{"formula": "K5CuO2I2", "sg": "Pbam", "xc": "DFT (r2SCAN)", "formation energy per atom [eV/atom]": -1.41}
{"formula": "CaNi4Ge2", "sg": "I4/mcm", "xc": "DFT (r2SCAN)", "density ρ [g/cm³]": 7.07, "ΔE vs. competing phases [meV/atom]": 28, "E_coh [eV/atom]": 4.45, "DOS at the Fermi level [per eV per atom]": 0.52}
{"formula": "Mn3Co2ZnSb3", "sg": "Imm2", "xc": "DFT (r2SCAN)", "cell volume per atom [Å³ per atom]": 17.7}
{"formula": "Zr2TiTe3", "sg": "P63/mmc", "xc": "DFT (r2SCAN)", "cell volume per atom [Å³ per atom]": 23.9}
{"formula": "B2 FeCo", "sg": "Pm-3m", "case": "transition: Curie", "experimental value": "Curie temperature 980 °C (ordered cubic, CsCl type)", "xc": "r2SCAN linear response, Monte Carlo", "TC (linear response) [K]": 2348}
{"formula": "Rh2HfGa", "sg": "Fm-3m", "xc": "DFT (r2SCAN)", "calculated electronic band gap [eV]": 0.00}
{"formula": "Li3Sc2Mg2B2", "sg": "P-6m2", "xc": "DFT (r2SCAN)", "net magnetic moment μ [Bohr magnetons per atom]": 0.00}
{"formula": "CoFeSeS3", "sg": "Pm", "xc": "DFT (r2SCAN)", "cell volume per atom [Å³ per atom]": 14.7}
{"formula": "Li4Ni3GaGe2", "sg": "R3m", "xc": "DFT (r2SCAN)", "density ρ [g/cm³]": 5.80, "ΔE vs. competing phases [meV/atom]": 44, "E_coh [eV/atom]": 3.43, "DOS at the Fermi level [per eV per atom]": 0.41}
{"formula": "Cs2BeMn2Te4", "sg": "P4_2/nnm", "case": "element: Mn", "xc": "PBEsol+U+V (U and V by linear response)", "maximum local magnetic moment (PBEsol+U+V) [μB]": 4.46}
{"formula": "HfMnGe", "sg": "P-62m", "xc": "DFT (r2SCAN)", "density ρ [g/cm³]": 10.23, "ΔE vs. competing phases [meV/atom]": -135, "E_coh [eV/atom]": 5.12, "DOS at the Fermi level [per eV per atom]": 0.39}
{"formula": "LaRh2Ga2", "sg": "P4/nmm", "xc": "DFT (r2SCAN)", "net magnetic moment μ [Bohr magnetons per atom]": 0.00}
{"formula": "CsCl-type MnZn", "xc": "DFT (r2SCAN)", "formation energy per atom [eV/atom]": -0.11}
{"formula": "Pb2Fe5O9", "sg": "Cm", "xc": "r2SCAN+U", "net magnetic moment μ [Bohr magnetons per atom]": 0.00}
{"formula": "Mn2O3(OH)", "sg": "P2_1", "xc": "r2SCAN+U+rVV10", "maximum atomic magnetic moment μ_max [μB]": 3.18, "magnetic polarization J [T]": 1.34, "modulus of the electron spin polarization P(EF) [%]": 100, "energy by which FM order is favored over the best competing order [meV per magnetic atom]": 43}
{"formula": "NiMoO3F", "sg": "Cc", "xc": "r2SCAN+U", "maximum atomic magnetic moment μ_max [μB]": 1.66, "magnetic polarization J [T]": 0.00, "energy by which FM order is favored over the best competing order [meV per magnetic atom]": -71.9}